the gas-phase dissociative ionization e⁻ + CoH(CO)4 → CoH(CO)3 + CO⁺ + 2 e⁻; B2GP-PLYP-D3(BJ)//ωB97X-D3(BJ) (remark: not checked against measurements); Eth (thermochemical, 0 K) 16.27 eV
chlorine-terminated m-HfO2(-111) with a Cl surface density of 9.2 nm⁻², reaction Hf(HCOO)3* + Cl* → Hf vacancy + HfCl(HCOO)3(g) at a top Hf atom (originally bonded to 4 O and 3 Cl), 1.31 nm² cell; rev-vdW-DF2//r2SCAN+rVV10 (remark: not checked against measurements; includes the strain of a crowded layer; may include a rearrangement of the surface); desorption energy (E_des) of the etch product 2.73 eV
amorphous 10:1:1 indium-gallium-zinc oxide, O atom (bonded to 3 In at 2.08 to 2.17 Å) (the higher in coupling of 2 such), defect-free, quenched sample 4; r2SCAN with semicore states (remark: such values missed their lab check; a learned potential made the glass); ¹⁷O C_Q 5.21 MHz
gas-phase reaction HF + SiH(NH2)3 → H2 + SiF(NH2)3, second reactant: a molecular model of a hydride on nitride; surface modeled: silicon nitride; ωB97M-V//ωB97X-D3(BJ); Eckart tunneling coefficient of the highest-lying transition state at 100 °C 1.7; Eckart tunneling coefficient of the highest-lying transition state at 200 °C 1.4; Eckart tunneling coefficient of the highest-lying transition state at 300 °C 1.2; Eckart tunneling coefficient of the highest-lying transition state at 400 °C 1.2
gas-phase reaction HN(CH3)2 + SiF(OSiH3)3 → HF + Si(OSiH3)3(N(CH3)2), second reactant: a molecular model of a fluoride; surface modeled: silica; ωB97M-V//ωB97X-D3(BJ); Eckart tunneling coefficient of the highest-lying transition state at 100 °C 1; Eckart tunneling coefficient of the highest-lying transition state at 200 °C 1; Eckart tunneling coefficient of the highest-lying transition state at 300 °C 1; Eckart tunneling coefficient of the highest-lying transition state at 400 °C 1
amorphous Al2O3 on amorphous SiO2, interstitial H (charge +1; 1.5 Å into the amorphous SiO2 from the interface; nearest its centre are H at 0.0 Å, O at 1.0 Å and O at 2.0 Å) in a stack; PBEsol on HSE06 geometries (remark: atoms' shifts narrowly missed their lab check; one small model of the interface; includes a wider rearrangement of the stack); initial-state ΔBE(O 1s) due to the defect (single atom, lower ΔBE of 2 site types 3.5 Å from defect center) 0.09 eV; defect-induced initial-state O 1s binding-energy shift for one atom 3.5 Å from the defect center (higher-valued of 2 site types at that distance) 0.51 eV; defect-induced initial-state ΔEB(O 1s) for one atom at a distance of 3.6 Å from the defect center 0.81 eV; defect-induced initial-state ΔEB(Si 2p) for one atom at a distance of 3.7 Å from the defect center 0.10 eV
bare W(110), bis(diethylamino)silane adsorbed on a full inhibitor layer of aniline (bound by aniline → C6H6N* + ½ H2; 2.0 per nm²), 1.48 nm² cell; rev-vdW-DF2//r2SCAN+rVV10 (remark: not checked against measurements); ΔE_ads for the molecularly adsorbed state (negative = stable) -1.75 eV
a single Ru adatom at an A step (with a square microfacet) of Rh(111); transition-state theory on RPBE with PBEsol's prefactor (remark: the same calculation in r2SCAN+rVV10 missed its lab check on barriers; functionals disagree on its spin); rate constant k(25 °C) per path for terrace hops 1.2e+09 s⁻¹; rate constant k(100 °C) per path for terrace hops 6.2e+09 s⁻¹; rate constant k(250 °C) per path for terrace hops 4e+10 s⁻¹; rate constant k(400 °C) per path for terrace hops 1.1e+11 s⁻¹
YCBr (C2/m), r2SCAN structure, axes b < a < c; r2SCAN + SOC (remark: without dispersion, so weakly bound layers or chains may lie too far apart); average carrier speed at the Fermi level 7.28 ×10⁵ m/s
reaction MoCp2Cl2* + Si(CH3)3* → MoCp2Cl* + SiCl(CH3)3* on Mo(110); optB88-vdW//rev-vdW-DF2 (remark: this method puts whole depositions too far uphill); reaction energy for separately adsorbed reactants and products -1.65 eV
BuSH adsorbed on Ir(111), with a quarter layer of O in fcc hollows (2×2), coverage 0.98 per nm², intact; rev-vdW-DF2 (remark: not checked against measurements); adsorption energy, defined as E(adsorbate/surface) − E(surface) − E(free adsorbate) -1.79 eV
SrTiO3 (perovskite, 4 f.u.) with 1 Zn-for-Ti and 2 Nb-for-Ti substitutions, lowest arrangement found, stress-free, space group P1, pseudocubic axes a ≤ b ≤ c; DFT-PBEsol (remark: the same calculation in PBEsol on the r2SCAN+rVV10 structure missed its lab check); optical relative permittivity parallel to a 5.28; ε∞ along b 5.26; optical-frequency dielectric constant for E ∥ c 5.23
amorphous TiO2 with 4.1 OH per nm², reaction Mo(CO)6 → Mo(CO)5* + CO, 1.46 nm² cell, gas at 10 Pa; transition-state theory on HSE06-D3(BJ)//r2SCAN+rVV10 (remark: r2SCAN+rVV10 missed its lab check on sticking probabilities; one patch of a glass that a learned potential made); log10(r_net / s⁻¹) per site at 150 °C, competing reactions neglected -6.5; log10(r_net / s⁻¹) per site at 250 °C, competing reactions neglected -5.3; log10(r_net / s⁻¹) per site at 350 °C, competing reactions neglected -4.5; log10(r_net / s⁻¹) per site at 450 °C, competing reactions neglected -3.9
4H-silicon carbide, point defect C_{i}, net spin 1 μB at charge +1 and 2 μB at charge 0; DFT-r2SCAN (remark: the spin is unsure; such barriers missed their lab check, and real ones can be far lower); activation barrier for capture of an electron at charge +1, Marcus model 0.62 eV; classical hole trapping barrier from configuration-coordinate potential energy curves, defect charge 0 before capture 0.43 eV; Marcus barrier for valence-band hole capture by the 0 charge state 0.32 eV
an extra La atom in amorphous SiBCN with 8% H, Fermi level at mid-gap; DFT-r2SCAN (remark: not checked against measurements; the glass is a bond-switching model; the guest binds to a flaw of the glass in some cells); most stable charge state 1 e
(101)-oriented α-cristobalite SiO2 with a single-silanol surface concentration of 4.9 × 10¹⁴ cm⁻², Br atom (in Br2HHfS; bonded to Hf; one of 2 alike) of the adsorbed product of the step O-HfBr3* + H2S → O-HfBr2(SH)* + HBr (earlier: HfBr4 binds at O-H and loses Br as HBr), coverage 0.61 per nm²; HSE06 ΔSCF on r2SCAN+rVV10 geometries (remark: its lab check passed, but had no case like this; the product may have lower forms); BE(Br 3d5/2) relative to E_vac of the surface prior to adsorption (single-line experimental calibration) 74.85 eV
reaction cyclo[CH2CH2CH2CH2CH2]* → cyclo[CH2CH2CH2CH2CH]* + H* on Si-terminated C49-TiSi2(021) (axes a < c < b); harmonic transition-state theory on optB88-vdW//rev-vdW-DF2 (remark: the same calculation in rev-vdW-DF2 missed its lab check on barriers); log10 k_fwd (s⁻¹) at 200 °C -1.6; log10 k_fwd (s⁻¹) at 300 °C 0.8; log10 k_fwd (s⁻¹) at 400 °C 2.5; log10 of the reverse reaction rate per site in s⁻¹ at unit coverages and 300 °C -2.5; base-10 logarithm of the reactive sticking coefficient at 300 °C -10.9
H/Si(110), neutral Sb atom on Si's site, 1.25 nm² cell; HSE06-D3(BJ)//r2SCAN+rVV10 (remark: its electronic state is in doubt; its k-points omit Γ, so the gap may be too wide); theoretical gap of the thin slab with its surface states (with Sb in the top atomic layer) 0.12 eV; highest occupied level of the slab (with Sb in the top atomic layer, relative to vacuum) -3.05 eV; lowest unoccupied level of the slab (with Sb in the top atomic layer, relative to vacuum) -2.94 eV; theoretical gap of the thin slab with its surface states (with Sb in the second atomic layer) 0.12 eV; highest occupied level of the slab (with Sb in the second atomic layer, relative to vacuum) -3.22 eV; lowest unoccupied level of the slab (with Sb in the second atomic layer, relative to vacuum) -3.10 eV
Sn substituting for Mo at the (112)[1-10] symmetric tilt grain boundary in C11b MoSi2, 2.44 solute atoms per nm²; DFT-r2SCAN; minimum Sn-Si distance 2.73 angstrom; tin solute charge by Bader partitioning 0.46 e; dilation normal to the GB plane relative to the clean GB 0.30 angstrom
N loss from adsorbed MoN(PF3) to give Mo(PF3)* and N* on β-Mo2N(001) with Mo/N termination; RPBE//rev-vdW-DF2 (remark: this method puts whole depositions too far uphill); reaction energy for separately adsorbed reactants and products 0.19 eV
reactant complex of the gas-phase oxidative addition MoCp(CO)(NO) + HI → MoHCpI(CO)(NO), singlet; r2SCAN-D4//ωB97X-D3(BJ) (ωB97X-V for some structures) (remark: not checked against measurements); enthalpy at 298 K with respect to the infinitely separated reactants -98.9 kJ mol⁻¹
NiAl (nickel monoaluminide) (Pm-3m), vacancy-mediated migration of germanium, on Ni's site, paired with a vacancy of Ni; optB86b-vdW on r2SCAN geometries (remark: not checked against measurements); Eb(solute–vacancy), with Eb > 0 for attraction 0.12 eV
gaseous PdH(acac), name: (acetylacetonato)hydridopalladium; ωB97X-D3(BJ); energy of zero-point vibrations 3.315 eV
clean α-Al2O3(0001) surface, surface Al atom (bonded to 3 O, and to O of the adsorbate; 0.3 Å above the adsorbate-free surface's top heavy atom) beside intact adsorbed SiMe3(OMe), coverage 0.73 per nm²; r2SCAN+rVV10 (remark: at best metastable, as a reacted form is lower); bond length d(Al-O) 1.72 angstrom; interatomic distance of the Al-O bond (substrate to adsorbate) 1.88 angstrom